Simulation summary

C6H9N3S2 (P21) by rVV10 (remark: doubtful) => harmonic mean of the directional hole effective masses 3.095 mₑ
Sn3PtS6Se2 (C2/m) by r2SCAN+rVV10 (remark: doubtful) => harmonic mean of the directional hole effective masses 0.846 mₑ
tetragonal Ca2SrBaSb2O (I4mm) by SCAN => harmonic mean of the directional hole effective masses 0.258 mₑ
triclinic ordered Ge2Si2H3Cl5 (P-1) by r2SCAN+D3(BJ) (remark: doubtful) => harmonic mean of the directional hole effective masses 1.835 mₑ
Al2SiO5 (Pnnm), at 8 GPa by PBEsol => harmonic mean of the directional hole effective masses 3.102 mₑ, median energy of optical transitions 12.96 eV
LiNb13O33 (C2/m), +2.25% shear strain between [100] and [010] by r2SCAN (remark: doubtful: the cells may differ in a second way, such as a distortion that only some of them made, so their differences needn't come from the stated change) => harmonic mean of the directional hole effective masses 7.726 mₑ, strain energy Es 0.353 meV atom⁻¹
monoclinic benzene (C6H6) (P21/c), at 2 GPa by HSE06+D3 (remark: doubtful) => harmonic mean of the directional hole effective masses 1.973 mₑ
trirutile TiLi2F6 by TASK => harmonic mean of the directional hole effective masses 3.770 mₑ
triclinic C3H6Cl6Si3 (P-1), at 2 GPa by r2SCAN+D3(BJ) (remark: doubtful) => harmonic mean of the directional hole effective masses 2.710 mₑ
tetragonal AgBGeS4 (I-4) by r2SCAN => harmonic mean of the directional hole effective masses 2.169 mₑ, Voigt–Reuss–Hill shear modulus 23.37 GPa, aggregate Young's modulus Y (VRH) 61.79 GPa, C11 88.25 GPa, C12 30.62 GPa
cubic LiLuNiPb intermetallic (F-43m) by MS-B86bl => harmonic mean of the directional hole effective masses 0.223 mₑ
monoclinic CAsF5N2OTe2 (P21/c) by HISS (remark: doubtful) => harmonic mean of the directional hole effective masses 4.087 mₑ
NaLuTe2 (R-3m) by PBEsol => harmonic mean of the directional hole effective masses 0.281 mₑ, Voigt–Reuss–Hill shear modulus 20.73 GPa, aggregate Young's modulus Y (VRH) 51.49 GPa, C11 71.08 GPa, C12 18.45 GPa
pyrite PtN2, -1.6% (001) biaxial strain by r2SCAN (remark: doubtful) => harmonic mean of the directional hole effective masses 0.264 mₑ
monoclinic strontium tungsten oxide (SrWO4) (P2/c), ε_[001] = -1.5%, uniaxial by mBEEF => harmonic mean of the directional hole effective masses 1.918 mₑ
rhombohedral barium palladium chloride (BaPdCl6) (R-3m) by HLE17 => harmonic mean of the directional hole effective masses 1.866 mₑ
C2H4N2NiO4 (P21/c) by HISS (remark: not the ground state; doubtful) => harmonic mean of the directional hole effective masses 4.878 mₑ
rhombohedral V2NbTaPbO11 (R3m), +1% (0001) biaxial strain by r2SCAN => harmonic mean of the directional hole effective masses 2.110 mₑ, strain energy Es 1.701 meV atom⁻¹, average in-plane stress (tensile positive) 2.032 GPa
trigonal scandium indium aluminum nitride (ScInAlN3) (P3m1), ε_[0001] = +2.4%, uniaxial by PBEsol => harmonic mean of the directional hole effective masses 0.498 mₑ, strain energy Es 3.374 meV atom⁻¹, σ (uniaxial, tension positive) 3.661 GPa
Mg2GeO4 (Fd-3m) by r2SCAN => harmonic mean of the directional hole effective masses 0.953 mₑ, Voigt–Reuss–Hill shear modulus 109.8 GPa, aggregate Young's modulus Y (VRH) 274.3 GPa, C11 302.2 GPa, C12 122.0 GPa; vs expt.: shear modulus 110 GPa (spinel, single crystal, 298 K), C11 300 GPa (spinel, single crystal, 298 K), C12 118 GPa (spinel, single crystal, 298 K)
triclinic C20H19NO4 (P-1), -3.6% biaxial strain in (010), no Poisson relaxation by LDA (remark: doubtful) => harmonic mean of the directional hole effective masses 3.349 mₑ
monoclinic gallium bromide (GaBr2) (C2/m) by r2SCAN+rVV10 => harmonic mean of the directional hole effective masses 0.997 mₑ, median energy of optical transitions 7.060 eV
tetragonal CuAgSr2S2F2 (P-4m2) by AM05 => harmonic mean of the directional hole effective masses 0.883 mₑ
orthorhombic Se (C2221) by LDA (remark: doubtful: it relaxed to a cell whose proportions differ from the given one's by over 8%) => harmonic mean of the directional hole effective masses 0.521 mₑ; vs expt.: Se (trigonal, P3121): hole mass 1.4 m_e (density-of-states)